Simulation summary

Crystal & Space group & Functional & Volume per atom [Å³ per atom] \\
\hline
ZnTl2O4 & Fd-3m & HSE06 & 13.8 \\